DFT results

Calculations on the reaction O-[C3H9Si]* + Ru(EtCp)2 → O-Ru(EtCp)* + [C3H9Si]EtCp (Ru(EtCp)2 = bis(ethylcyclopentadienyl)ruthenium) at a full inhibitor layer of (diethylamino)trimethylsilane (bound by SiMe3(NEt2) + H* → SiC3H9* + C4H11N; 0.7 per nm²) on methylated amorphous SiO2 (a model of SiOCH), with 2.8 Si-CH3 and 1.4 OH per nm² (1.45 nm² cell, gas at 10 Pa) with transition-state theory on HSE06-D3(BJ)//r2SCAN+rVV10 (remark: not checked against measurements; from a constrained structure, not a true saddle; one patch of a glass that a learned potential made; the slab may have a lower form; with estimated vibrations) yield a log10 of the rate constant from the adsorbed state in s⁻¹ at 250 °C of -31.7.

Calculations on the reaction Mo(cht)(CO)3 → Mo(cht)(CO)2* + CO (Mo(cht)(CO)3 = tricarbonyl(cycloheptatriene)molybdenum) at a full inhibitor layer of acetic acid (bound by AcOH + OH* → C2H3O2* + H2O; 5.4 per nm²) on a-Al2O3 with a surface OH coverage of 7.2 per nm² (cell footprint 1.11 nm², gas pressure set to 10 Pa) with transition-state theory on ωB97M-V//r2SCAN+rVV10 (remark: not checked against measurements; a surface atom is drawn up, over an unknown barrier; from a constrained structure, not a true saddle; one patch of a glass that a learned potential made; the reference layer relaxed to a lower form; the slab has a lower form; with estimated vibrations) yield a log10 of the rate constant from the adsorbed state in s⁻¹ at 250 °C of -21.3.

Calculations on the reaction N-H* + Ru(PhEt)(Et-chd) → N-Ru(Et-chd)(PhEt·H)* (Ru(PhEt)(Et-chd) = (1-ethyl-1,4-cyclohexadiene)(ethylbenzene)ruthenium) at a full inhibitor layer of acetylacetone (enol) (bound by Hacac + NH2* → C5H7O2* + NH3; 3.4 per nm²) on amorphous Si3N4 with 4.3 NH2 and 4.3 NH per nm² (1.16 nm² cell, gas at 10 Pa) with transition-state theory on HSE06-D3(BJ)//r2SCAN+rVV10 (remark: not checked against measurements; crowded by its periodic images; from a constrained structure, not a true saddle; its edge-sharing tetrahedra may be unusually reactive; one patch of a glass that a learned potential made; the slab has a lower form; with estimated vibrations) yield a log10 of the rate constant from the adsorbed state in s⁻¹ at 250 °C of -69.8.

Calculations on the reaction O-H* + Ru(tmm)(CO)3 → O-Ru(CO)3(tmm·H)* (Ru(tmm)(CO)3 = tricarbonyl(trimethylenemethane)ruthenium) at a full inhibitor layer of butanethiol (bound by BuSH + OH* → C4H9S* + H2O; 3.3 per nm²) on a-HfO2 with a surface OH coverage of 6.7 per nm² (cell footprint 1.19 nm², gas pressure set to 10 Pa) with transition-state theory on HSE06-D3(BJ)//r2SCAN+rVV10 (remark: not checked against measurements; from a constrained structure, not a true saddle; one patch of a glass that a learned potential made; the true top may be higher; with estimated vibrations) yield a log10 of the rate constant from the adsorbed state in s⁻¹ at 250 °C of -13.3.

With transition-state theory on optB88-vdW//r2SCAN+rVV10, we obtain for the reaction Ru(EtCp)2 → Ru(EtCp)* + EtCp* (Ru(EtCp)2 = bis(ethylcyclopentadienyl)ruthenium) at a full inhibitor layer of ethanol (bound by EtOH → C2H5O* + ½ H2; 6.7 per nm²) on bare W(110) (1.48 nm² cell, gas at 10 Pa) (remark: not checked against measurements; from a constrained structure, not a true saddle; the inhibitors move aside, over an unknown barrier; with estimated vibrations) a log10 of the rate constant from the adsorbed state in s⁻¹ at 250 °C of -60.2.

Calculations on the reaction HfCp(NMe2)3 → Hf(C5H5)(NMe2)2* + NMe2* (HfCp(NMe2)3 = (cyclopentadienyl)tris(dimethylamido)hafnium) at a full inhibitor layer of butylamine (bound by BuNH2 → C4H10N* + ½ H2; 2.5 per nm²) on clean Ru(0001) surface (cell footprint 1.57 nm², gas pressure set to 10 Pa) with transition-state theory on rev-vdW-DF2//r2SCAN+rVV10 (remark: not checked against measurements; an unconfirmed saddle; the inhibitors move aside, over an unknown barrier; with estimated vibrations) yield a log10 of the rate constant from the adsorbed state in s⁻¹ at 250 °C of -13.4.